First-principles data

Q: What does DFT (r2SCAN) give for a (001) thin film of CrIr2 (about 8 Å thick ({0001} on the underlying hexagonal axes))?
A: The density of states within about 0.2 eV of the Fermi level is 1.087 states/eV per atom.

Task: estimate the DFT (r2SCAN) result for the (100) surface of ScPt2Si2 (P4/nmm) (7.7 Å film).
Answer: density of states within about 0.2 eV of the Fermi level 0.600 states/eV per atom

Task: estimate the r2SCAN-L result for a (100)-oriented surface of ScZr2In3 (Cmmm) (13.2 Å film).
Answer: density of states within about 0.2 eV of the Fermi level 0.919 states/eV per atom

Task: estimate the hybrid DFT (HSE06) result for a (11-20)-oriented surface of HfTaVC2 (R3m) (7.8 Å film).
Answer: density of states within about 0.2 eV of the Fermi level 0.315 states/eV per atom

Task: estimate the DFT (r2SCAN) result for a (110)-oriented surface of Co4PtNi (Pmm2) (6.2 Å film).
Answer: density of states within about 0.2 eV of the Fermi level 0.913 states/eV per atom, spin polarisation near the Fermi level -63.16 % and largest spin moment on one atom 2.094 μB

Task: estimate the r2SCAN+D3(BJ)-ATM result for a two-dimensional (2D) nanosheet of Hf2Ti2VSe10 (C2/m) (1 layer).
Answer: density of states within about 0.2 eV of the Fermi level 0.253 states/eV per atom, spin polarisation near the Fermi level 62.54 % and largest spin moment on one atom 1.448 μB

Q: What does DFT-LDA give for the (010) surface of MnCoGe (Pnma) (3.7 Å film)?
A: The density of states within about 0.2 eV of the Fermi level is 0.892 states/eV per atom, the spin polarisation near the Fermi level is -48.59 % and the largest spin moment on one atom is 3.710 μB.

Q: What does DFT (r2SCAN) give for Pd2Ni (Immm)?
A: The density of states within about 0.2 eV of the Fermi level is 1.148 states/eV per atom, the mean Fermi velocity is 3.055 10⁵ m/s, the spin polarisation near the Fermi level is -78.38 % and the largest spin moment on one atom is 1.054 μB.

Q: What does optB88-vdW give for a (110) film of LaCoPdP2 (about 8 Å thick ({100} on the underlying tetragonal axes))?
A: The density of states within about 0.2 eV of the Fermi level is 0.635 states/eV per atom.

Task: estimate the r2SCAN+D3(BJ) result for a (110)-oriented surface of Ti2NbZn3 (P4/mmm) (7.9 Å film).
Answer: density of states within about 0.2 eV of the Fermi level 1.046 states/eV per atom

Q: What does optB86b-vdW give for LaPtInGa2 (P4/nmm)?
A: The density of states within about 0.2 eV of the Fermi level is 0.452 states/eV per atom.

Q: What does r2SCAN+SOC give for a (110)-oriented surface of Ca3AgIn2 (P4/mmm) (5.2 Å film) (remark: doubtful)?
A: The density of states within about 0.2 eV of the Fermi level is 0.509 states/eV per atom.

Task: estimate the r2SCAN+SOC result for a (101)-oriented surface of Nb4VRu (P4/mmm) (9.0 Å film).
Answer: density of states within about 0.2 eV of the Fermi level 0.880 states/eV per atom

Q: What does DFT (PBEsol) give for a (10-10)-oriented surface of Sc6Zr2Ag (P-62m) (7.3 Å film)?
A: The density of states within about 0.2 eV of the Fermi level is 1.719 states/eV per atom.

Q: What does vdW-DF3-opt2 give for a (010)-oriented surface of TiMoAl2 (Imm2) (12.6 Å film)?
A: The density of states within about 0.2 eV of the Fermi level is 0.695 states/eV per atom.

Q: What does hybrid DFT (HSE06) give for the (001) surface of ScPdIn2 (Cmcm) (14.5 Å film)?
A: The density of states within about 0.2 eV of the Fermi level is 0.318 states/eV per atom.